Simulation summary

At the MS2 level, Ge1 Hf4 Si3 (space group Pm-3m) (remark: doubtful: it includes the strain energy of another functional's geometry) shows an alloy formation enthalpy from the Fm-3m parent compounds HfSi and HfGe of 0.093 meV per atom.